First-principles data

compound & symmetry & case & functional & remark & result & observed \\
\hline
Al3IrRu4Ti2 & P4mm, no. 99 & - & HSE06 hybrid DFT & - & density of states within about 0.2 eV of the Fermi energy 0.282 states/eV per atom & - \\
PdV2N & P6_3/mmc, no. 194 & - & HISS & - & calculated energy band gap 0.00 eV & - \\
TlSiO3 & P-31m, no. 162 & - & SevenNet-0 (machine-learned potential) & - & second-order elastic constant C44 14.42 GPa; ν_VRH 0.354; longitudinal sound velocity vl (polycrystalline) 4.071 km s⁻¹; polycrystalline shear wave velocity 1.936 km s⁻¹; Debye temperature from elastic constants 261.1 K & - \\
ordered In0.4Ga0.2Al0.4P & I-4m2, no. 119 & - & HLE17 & - & average electron effective mass 0.16 m_e & - \\
CuLuO2 & R-3m, no. 166 & - & r²SCAN+D3(BJ)-ATM & without LO-TO splitting & top zone-centre optical mode 696 cm⁻¹ & - \\
ordered Sn0.25Ge0.5Si0.25Te2 & P-4, no. 81 & - & r2SCAN meta-GGA & without LO-TO splitting & top zone-centre optical mode 368 cm⁻¹ & - \\
Pt3Hf2Ca & P4/mmm, no. 123 & - & OFR2 & - & calculated energy band gap 0.00 eV & - \\
PtS2 (platinum disulfide) & P6_3mc, no. 186 & - & r²SCAN+rVV10 & - & mass per unit volume 7.430 g cm⁻³; average nearest-neighbour interatomic distance 2.387 Å; length of lattice vector a 3.538 Å; c 10.69 Å; average nearest-neighbor distance at the 6-coordinate Pt site 2.388 Å & PtS2 (P-3m1): density = 7.66 g/cm³ (298 K) \\
Nb4Mo & I4/m & - & HSEsol & - & lowest zone-centre optic mode frequency (negative when imaginary) 166.2 cm⁻¹ & - \\
α-quartz SiO2 & P3221 & +1.5% uniaxial strain along [0001] & r2SCAN meta-GGA & - & lowest zone-centre optic mode frequency (negative when imaginary) 127.6 cm⁻¹; orientation-averaged phonon thermal conductivity at room temperature 6.246 W m⁻¹ K⁻¹; 300 K lattice thermal conductivity (LTC) transverse to the c axis 4.924 W m⁻¹ K⁻¹; lattice thermal conductivity κL along c at room temperature 8.889 W m⁻¹ K⁻¹; direction-averaged lattice contribution to the thermal conductivity at room temperature with every element isotopically pure 6.260 W m⁻¹ K⁻¹ & unstrained SiO2 (quartz, P3121): thermal conductivity = 9 W/(m K), thermal conductivity = 0.0621 W/(cm K) (single crystal, in the basal plane, 300 K, recommended values, high purity), thermal conductivity = 9.2 W/(m K) (single crystal, along c, 298 K) \\
A15 vanadium-gallium & - & - & DFT (PBEsol) & without LO-TO splitting & top zone-centre optical mode 264 cm⁻¹ & - \\
Ru2TaSb & P4/mmm, no. 123 & - & r2SCAN meta-GGA & - & density of states within about 0.2 eV of the Fermi energy 0.765 states/eV per atom; ⟨vF⟩ 4.010 10⁵ m/s; unscreened plasma energy averaged over polarisation directions 4.968 eV; ωp (basal plane) 3.846 eV; ωp ∥ c 6.668 eV; mean ρ0 × λ over crystal directions 9.619 10⁻¹⁶ Ω m² & - \\
Gd3As2Bi & P-3m1 & - & HSE06 hybrid DFT & - & total magnetic moment per atom 3.51 μB per atom & - \\
Al5Cu3 & P-6m2, no. 187 & - & rSCAN & - & volume 14.0 Å³ per atom & - \\
SnPbSSe & Cm & - & r2SCAN meta-GGA & - & average distance from Pb to its 6 nearest neighbors 3.039 Å; average distance from Sn to its 6 nearest neighbors 3.021 Å & - \\
Cd2CaLi2Te4 & C2/m, no. 12 & - & r2SCAN meta-GGA & - & average electron effective mass 0.24 m_e & - \\